NaBi2FeO6 (R3) by r2SCAN+U → net magnetic moment 0.00 μB per atom
alpha-Bi2Te3 by r2SCAN+rVV10 → net magnetic moment 0.00 μB per atom
Bi7Al8W(BO3)16 (C2) by r²SCAN (remark: the magnetic order is undecided) → net magnetic moment 0.04 μB per atom
Ag8Cd4CoSn3Se12S4 (Cm) by r2SCAN+rVV10 → net magnetic moment 0.10 μB per atom
monoclinic Br5Na2Sb (C2) by r2SCAN+rVV10 → net magnetic moment 0.00 μB per atom
KLuMgSe3 (Cmcm) by HSEsol → net magnetic moment 0.00 μB per atom
alpha-La2S3 by r2SCAN+rVV10 → net magnetic moment 0.00 μB per atom
orthorhombic GeNiPd (Pnma) by r²SCAN → net magnetic moment 0.00 μB per atom
BaCd2P2 (P-3m1) by r²SCAN → net magnetic moment 0.00 μB per atom
trigonal AlCaF6Na (P-31c) by r²SCAN → net magnetic moment 0.00 μB per atom
Mg2Ge3O8 (P4332) by HSEsol → net magnetic moment 0.00 μB per atom
K2CaH4 (I4/mmm) by r²SCAN → net magnetic moment 0.00 μB per atom
trigonal C3HfTa2 (P-3m1) by r²SCAN → net magnetic moment 0.00 μB per atom
hexagonal AlPdTh (P-62m) by r²SCAN → net magnetic moment 0.00 μB per atom
cubic Hf2RhTc (Fm-3m) by r²SCAN → net magnetic moment 0.00 μB per atom
tetragonal GaNbRh2 (I4/mmm) by r²SCAN → net magnetic moment 0.00 μB per atom